* ZrSi2 (#63), vacancy-assisted Bi migration, substitutional on the Si site, bound to V_Si, lattice parameters c < a < b: r²SCAN q_Bader(Bi) at the transition state -0.38 e, local magnetic moment on Bi in the transition state 0 μ_B, relaxation volume at the saddle point 11.3 Å3, d_min(Bi-Si) at the TS 2.79 Å, d_min(Bi-Zr) at the TS 2.87 Å